Calculated properties

Hf₂Co₂Zn in Immm by PET-OMat-S (machine-learned potential) => G_H 42.34 GPa, VRH Young's modulus 115.9 GPa, ν_H 0.369, longitudinal sound speed in the polycrystalline material 4.202 km s⁻¹, v_t (polycrystal) 1.915 km s⁻¹, Debye temperature from elastic constants 257.5 K
Cu₄In₃Bi in Pmm2 by MACE-MPA-0 (machine-learned potential) => G_H 16.87 GPa, VRH Young's modulus 46.40 GPa, maximum zone-centre vibrational frequency of the computational cell 206.1 cm-1, ν_H 0.376, longitudinal sound speed in the polycrystalline material 3.170 km s⁻¹, v_t (polycrystal) 1.416 km s⁻¹
ordered CsRhSe₁.₅S₀.₅ in Cm by MACE-MPA-0 (machine-learned potential) => G_H 24.76 GPa, VRH Young's modulus 63.82 GPa, maximum zone-centre vibrational frequency of the computational cell 262.8 cm-1, mixing enthalpy with respect to R-3m CsRhSe₂ and R-3m CsRhS₂ 7.332 meV per atom, ν_H 0.289, longitudinal sound speed in the polycrystalline material 3.709 km s⁻¹
LaAg₂Al₂ in P4/nmm by PET-MAD-S 1.6 (machine-learned potential) => G_H 30.66 GPa, VRH Young's modulus 81.13 GPa, elastic stiffness constant C11 119.6 GPa, elastic stiffness constant C12 41.35 GPa, elastic stiffness constant C13 66.85 GPa, elastic stiffness constant C33 98.33 GPa
Fe₃PdNi₆ in P2₁/m by PET-OMat-S (machine-learned potential) => G_H 69.78 GPa, VRH Young's modulus 184.5 GPa, ν_H 0.322, longitudinal sound speed in the polycrystalline material 5.441 km s⁻¹, v_t (polycrystal) 2.788 km s⁻¹, Debye temperature from elastic constants 410.9 K
BaSr3Cu2Si4O14 in Cm by DFT-PBEsol => G_H 39.82 GPa, VRH Young's modulus 104.4 GPa, maximum zone-centre vibrational frequency of the computational cell 987.7 cm-1, maximum site-projected spin moment 0.619 μB, mixing enthalpy with respect to P-421m Ba₂CuSi₂O₇ and P-421m Sr₂CuSi₂O₇ -0.540 meV per atom, ν_H 0.311
ordered Hg₀.₂Zn₀.₈Te in I-4m2 by PET-MAD-S 1.6+D3(BJ) (machine-learned potential) => G_H 21.24 GPa, VRH Young's modulus 55.53 GPa, elastic stiffness constant C11 81.22 GPa, elastic stiffness constant C12 23.12 GPa, elastic stiffness constant C13 39.51 GPa, elastic stiffness constant C33 65.98 GPa
ordered HgGeP₁.₅As₀.₅ in C2 by SevenNet-l3i5+D3(BJ) (machine-learned potential) => G_H 20.56 GPa, VRH Young's modulus 56.34 GPa, ν_H 0.370, longitudinal sound speed in the polycrystalline material 3.952 km s⁻¹, v_t (polycrystal) 1.793 km s⁻¹, Debye temperature from elastic constants 211.1 K
SrCaY4O8 in Amm2 by DFT-r2SCAN => G_H 54.10 GPa, VRH Young's modulus 142.4 GPa, mixing enthalpy with respect to Cmcm SrY₂O₄ and Cmcm CaY₂O₄ 1.522 meV per atom, ν_H 0.317, longitudinal sound speed in the polycrystalline material 6.349 km s⁻¹, v_t (polycrystal) 3.290 km s⁻¹
TiPtCoCu in P21/m by EAM (force field) => G_H 39.71 GPa, VRH Young's modulus 110.0 GPa, maximum zone-centre vibrational frequency of the computational cell 297.1 cm-1, ν_H 0.385, longitudinal sound speed in the polycrystalline material 4.340 km s⁻¹, v_t (polycrystal) 1.878 km s⁻¹
RbAuO in I4/mmm by DFT-r2SCAN => G_H 12.88 GPa, VRH Young's modulus 33.89 GPa, elastic stiffness constant C11 56.49 GPa, elastic stiffness constant C12 24.24 GPa, elastic stiffness constant C13 14.55 GPa, elastic stiffness constant C33 56.37 GPa
Ag₂InBSe₄ in I-4 by PET-OMat-S (machine-learned potential) => G_H 17.42 GPa, VRH Young's modulus 47.15 GPa, elastic stiffness constant C11 73.41 GPa, elastic stiffness constant C12 44.34 GPa, elastic stiffness constant C13 45.46 GPa, elastic stiffness constant C33 66.59 GPa